| formula | space group | system | theory | remark | result |
|---|---|---|---|---|---|
| Mo2SeTe3 | Pm | - | r2SCAN+D3(BJ) | - | formation energy -0.38 eV per atom |
| KRbS | P42/mmc | - | PBEsol+D3 | - | volume 33.9 Å³ per atom |
| As2SSc3 | Immm | - | SOGGA11 | - | volume 20.0 Å³ per atom |
| Al2In2NP3 | Pmm2 | +3% uniaxial strain along [010] | r²SCAN | - | volume 20.2 Å³ per atom |
| Ag2CdSnS2Se2 | Fmm2 | - | PET-OMat-S (machine-learned potential) | - | formation energy -0.35 eV per atom |
| Bi2PdSn | Cmmm | - | PBEsol | without LO-TO splitting | highest zone-center phonon frequency 170 cm⁻¹ |
| Ge5Pb3 | Pmm2 | - | r2SCAN+rVV10 | doubtful: it includes the strain energy of another functional's geometry | formation energy 0.22 eV per atom |
| TaW8Zr | P-1 | - | PET-MAD-S 1.6 (machine-learned potential) | - | lowest optical phonon at the zone centre (negative if imaginary) 113.7 cm⁻¹ |
| Pt4S3Se4Te | Cm | - | HSE06+D3(BJ) | doubtful: it relaxed to a cell whose proportions differ from the given one's by over 8% | volume 18.9 Å³ per atom |
| BaPtIrGe2 | I-4m2 | - | HSE06 | - | volume 21.8 Å³ per atom |
| AlPdTi | P63/mmc | - | HSE12 | - | density of states within about 0.2 eV of the Fermi level 0.423 states/eV per atom |
| Hg3PbSe4 | P-43m | - | PBEsol | - | bulk modulus 46 GPa |